crystal & space group & case & functional & remark & result \\
\hline
Ta4V9 & R-3m & Cr substituting for V (6-fold site), 1 in 36 & DFT-HSE06 & - & substitution energy 0.86 eV \\
GaPOS$_{3}$ & No. 1 & neutral oxygen monovacancy, supercell of 36 atoms & r2SCAN+rVV10 & - & calculated widest gap near the Fermi level 2.627 eV; calculated gap between filled and empty levels 2.627 eV \\
Ba3Hf2ZrO9 & P-3m1 & Cl substituting for O (next to 1 Hf and 1 Zr), 1 in 18 & mBEEF & doubtful: it includes the strain energy of another functional's geometry & substitution energy 4.77 eV \\
RhPt$_{2}$Zn & No. 166 & (11-20) surface, film thickness 9.6 Å & DFT-r2SCAN & - & surface energy 1.97 J/m² \\
In$_{3}$AlSb$_{4}$ & No. 156 & neutral antimony-on-indium antisite (site 1 of 3), vs. pure elements, 32 atoms/cell & DFT-r2SCAN & doubtful & formation energy 1.68 eV \\
Mg3Pd12Ag & P4/mmm & neutral Pd vacancy (site 2 of 5), 32-atom cell, from the pure elements & DFT-r2SCAN & - & formation energy 1.10 eV \\
U$_{3}$PdPt$_{2}$In$_{3}$ & No. 174 & - & DFT-PBEsol & - & density 13.71 g/cm³; mean distance to the nearest neighbour 2.824 Å; lattice constant a 7.215 Å; lattice constant c 4.179 Å; mean distance from Pd to its 9 nearest neighbours 2.935 Å; mean distance from Pt to its 9 nearest neighbours 2.880 Å \\
calcium orthovanadate & No. 12 & platinum atom occupying a vanadium lattice site, on 1 of 8 sublattice sites & GAM & - & net spin moment of the cell 2.999 μB; largest spin moment on one atom 1.128 μB \\
MgNbOsGa & F-43m & neutral Nb-on-Mg antisite, 32-atom cell & DFT-PBEsol & doubtful: the moment doesn't fit the electron count, so bands are partly filled on this k-mesh & net spin moment of the cell 0.630 μB; largest spin moment on one atom 0.206 μB \\
Sc$_{4}$AgZn$_{2}$In & No. 166 & gallium atom occupying a zinc lattice site, on 1 of 8 sublattice sites & DFT-HSE06 & doubtful: it includes the strain energy of another functional's geometry & substitution energy -0.51 eV \\
Cu3Au-type NbIr$_{3}$ & - & - & BLYP & - & density of states within about 0.2 eV of the Fermi level 0.405 states/eV per atom; mean Fermi velocity 6.254 10⁵ m/s \\
La5RuSe4 & I4/m & (100) surface, 9.5 Å film & DFT-r2SCAN & - & mean distance to the nearest neighbour 2.814 Å; distance between the film's outermost nuclei 8.715 Å; shortest distance between two atoms 2.350 Å \\
YCu$_{4}$As$_{2}$ & No. 136 & (001) surface, film thickness 9.7 Å & DFT-r2SCAN & - & mean distance to the nearest neighbour 2.479 Å; distance between the film's outermost nuclei 8.228 Å; shortest distance between two atoms 2.391 Å \\
PbSnS$_{2}$ & No. 123 & - & DFT-PBEsol & - & volume 24.8 Å³ per atom \\
Cu$_{3}$Zn & No. 221 & (111) surface, film thickness 6.3 Å & DFT-PBEsol & - & work function 4.71 eV \\
CdAt$_{2}$ & No. 166 & isolated sheet, 2-layer & r2SCAN+D3(BJ) & doubtful & mean electron effective mass 0.18 electron masses \\
RhZn$_{15}$ & No. 149 & neutral hydrogen interstitial, supercell of 48 atoms & DFT-PBEsol & - & density of states within about 0.4 eV of the Fermi level 0.223 states/eV per atom \\
MoWCl$_{6}$Br$_{2}$ & No. 44 & - & DFT-HSE06 & - & calculated band gap 1.02 eV \\
1T-vanadium disulfide & - & fluorine atom occupying a sulfur lattice site, 5.56% F substitution & HSE06+D3(BJ) & doubtful: the cells may differ in a second way, such as a distortion that only some of them made, so their differences needn't come from the stated change & net spin moment of the cell 10 μB; largest spin moment on one atom 1.528 μB \\
Rb2NbCl6 & Fm-3m & (111) surface, 17.2 Å film & r2SCAN+SOC & - & density of states within about 0.2 eV of the Fermi level 1.161 states/eV per atom \\
TiPd$_{2}$Sn & No. 139 & - & DFT-PBEsol & - & bulk modulus 166 GPa \\
In$_{4}$Ga$_{2}$P$_{3}$Sb$_{3}$ & No. 1 & neutral indium monovacancy (site 4 of 4), supercell of 36 atoms & DFT-PBEsol & - & density of states within about 0.4 eV of the Fermi level 0.236 states/eV per atom \\
Ca4ZrPd5 & P4/mmm & - & r2SCAN+D3(BJ)-ATM & - & formation energy -0.68 eV per atom \\
Nb3WSeTe7 & Cm & Sb substituting for Se, 1 in 4 & DFT-HSE06 & doubtful: the cells may differ in a second way, such as a distortion that only some of them made, so their differences needn't come from the stated change & density of states within about 0.4 eV of the Fermi level 0.499 states/eV per atom \\